Calculated properties

Formula & Symmetry & Case & Functional & Work function φ [eV] \\
\hline
LaCoAl & Pbcm & (100) surface, 5.6 Å film & PBEsol & 2.31 \\